Calculated properties

Task: estimate the r²SCAN result for the Mo2MnB2 (100) surface (P4/mbm) (half a plane of Mn termination above B).
Answer: outward relaxation of surface Mn atoms relative to the slab center 0.12 Å

Task: estimate the r2SCAN with HSE06 band edges result for Al on Si's site in Fe2TiSi (Fm-3m) (in the growth that favours it most).
Answer: defect formation energy of the 0 charge state for E_F at the valence band edge 0.61 eV and defect formation energy of the -1 charge state for E_F at the valence band edge 0.62 eV

Task: estimate the r2SCAN+rVV10 with HSE06 band edges result for Al on Mg's site in MgZnSe2 (I-42d) (in the growth that favours it most).
Answer: defect formation energy of the +1 charge state for E_F at the valence band edge -1.86 eV, defect formation energy of the 0 charge state for E_F at the valence band edge 1.16 eV and defect formation energy of the -1 charge state for E_F at the valence band edge 4.74 eV

Task: estimate the r²SCAN result for the (101) surface of Li4NpO5 (I4/m) (ending in O over Li, O and Np, from the bulk band edges).
Answer: conduction band minimum below the vacuum level 3.09 eV

Task: estimate the r2SCAN with HSE06 band edges result for interstitial H in Ti2O(PO4)2 (P-1) (in the growth that favours it most).
Answer: defect formation energy of the +1 charge state for E_F at the valence band edge -2.33 eV, defect formation energy of the 0 charge state for E_F at the valence band edge 1.16 eV and defect formation energy of the -1 charge state for E_F at the valence band edge 5.93 eV

Q: What does HSE give for the NaGaH3BP2O10 (10-1) surface (C2/c) (half a plane of O termination above P, HO, O, half a plane of O and O, from the bulk band edges)?
A: The conduction band minimum below the vacuum level is 3.97 eV.

Q: What does HSE give for N substituting for C adjacent to Al substituting for Si in 3C-silicon carbide (F-43m) (remark: shallow levels aren't counted)?
A: The q (only stable state) is 0 e.

Task: estimate the r2SCAN+U result for the SrNi(SeO4)2 (0001) surface (R-3) (half a plane of Sr termination above O).
Answer: position of filled surface states above the valence band edge 0.24 eV and half the trace of the surface stress tensor (tensile positive) -0.5 N/m

Task: estimate the r2SCAN with HSE06 band edges result for N substituting for O in yttrium pentaphosphate (YP5O14) (C2/c) (frac. coords [0.24, 0.24, 0.64], Wyckoff symbol 8f) (remark: further charges may be stable).
Answer: zero-phonon line energy E_ZPL for capture of an electron by the defect with charge 0 5.32 eV, structural relaxation energy after a defect of charge 0 captures an electron 1.17 eV, mean energy of the phonons coupled to electron capture by a center of charge 0 100 meV, lower-bound estimate of the Huang–Rhys parameter S for electron trapping in charge state 0 11.8, classical electron capture barrier for charge state 0 3.65 eV and emission peak energy for radiative electron capture in charge state 0 4.14 eV

Q: What does r²SCAN give for a Ga-site vacancy adjacent to Mg substituting for Ga in gallium nitride (GaN) (remark: Mg_Ga–v_Ga(-4) may not be converged; Mg_Ga–v_Ga can rearrange into a lower defect)?
A: The lowest energy found relative to the nearest-neighbour configuration for defects 4.5 Å apart in charge state -4 is -0.61 eV.

Q: What does r²SCAN give for interstitial Cr adjacent to Au at a substitutional site in silicon (Si)?
A: The complex binding energy (Au_Si^0 + Cr_i^+ → (Au_Si-Cr_i)^+, positive if bound) is 1.08 eV, the complex binding energy (Au_Si^- + Cr_i^+ → (Au_Si-Cr_i)^0, positive if bound) is 1.47 eV and the complex binding energy (Au_Si^- + Cr_i^0 → (Au_Si-Cr_i)^-, positive if bound) is 1.38 eV.

Task: estimate the r2SCAN+U result for NiTi2O5 (Cmcm).
Answer: total magnetic moment per atom 0.00 μB/atom

Q: What does HSE give for F on O's site next to W on Hf's site in HfZrO4 (Pc) (an ordered alloy) (remark: some electrons of F_O–W_Hf(-2) may be the host's own; some electrons of W_Hf(-3) may be the host's own)?
A: The complex binding energy (F_O^+ + W_Hf^3- → (F_O-W_Hf)^2-, positive if bound) is 0.71 eV.

Q: What does HSE give for interstitial O adjacent to C substituting for Si in low quartz (silica) (remark: the host may rearrange around C_Si–O_i(+2))?
A: The (2+/+) level relative to the valence band maximum is 0.57 eV and the (2+/+) level's depth below the conduction band minimum is 7.21 eV.

Task: estimate the DD-RSH-CAM result for interstitial Rh in ScRhF6 (R-3) (remark: further charges may be stable).
Answer: (0/−) level relative to the valence band maximum 7.71 eV and (0/−) level's depth below the conduction band minimum 0.50 eV

Q: What does PBE0 give for Ge substituting for Si adjacent to C substituting for Si in beta-silicon nitride (remark: the host may rearrange around C_Si–Ge_Si(-4); some electrons of C_Si–Ge_Si(-4) may be the host's own; C_Si–Ge_Si(-4) may not be converged)?
A: The complex binding energy (C_Si^2- + Ge_Si^2- → (C_Si-Ge_Si)^4-, positive if bound) is -0.41 eV.